Computed values

Formula & Space group & Functional & Density [g/cm³] & Average nearest-neighbor distance [Å] & Lattice parameter along the a axis [Å] & Lattice parameter c [Å] & Average Sn-site bond length (4 nearest neighbors) [Å] \\
\hline
ordered Sn$_{0.75}$Si$_{0.25}$ & P-4m2, No. 115 & DFT-PBEsol & 5.195 & 2.676 & 4.419 & 6.288 & 2.740 \\